Crystal & Space group & Theory & Remark & Heat of formation [eV per atom] \\
\hline
NbNi8 & I4/mmm & BEEF-vdW & doubtful: it includes the strain energy of another functional's geometry & -0.11 \\
YLuO3 & R-3c & LDA & doubtful: it includes the strain energy of another functional's geometry & -3.71 \\
RhCo2Ni8 & C2/m & MS-B86bl & doubtful: it includes the strain energy of another functional's geometry & 0.00 \\
Ga2SbAs & Imm2 & PBEsol+D3 & doubtful: it includes the strain energy of another functional's geometry & -0.10 \\